First-principles data

At the r2SCAN level, Br$_4$Cl$_4$Li$_6$V (I4/mmm, tetragonal) (remark: doubtful: the cell and its end members may not have kept one structure) shows a mixing enthalpy with respect to Fm$\bar{3}$m Li$_6$VCl$_8$ and Fm$\bar{3}$m Li$_6$VBr$_8$ of 11.70 meV per atom.
According to PBE, Br$_7$ClLi$_6$V (I4mm, tetragonal) (remark: doubtful: it includes the strain energy of another functional's geometry) has a mixing enthalpy with respect to Fm$\bar{3}$m Li$_6$VCl$_8$ and Fm$\bar{3}$m Li$_6$VBr$_8$ of 3.823 meV per atom.